First-principles data

When LaBiPbSnO6 [R3] is calculated with HSE06 (remark: doubtful: it includes the strain energy of another functional's geometry), the energy of mixing from La2PbSnO6 and Bi2PbSnO6 in the R3 structure is 3.485 meV/atom.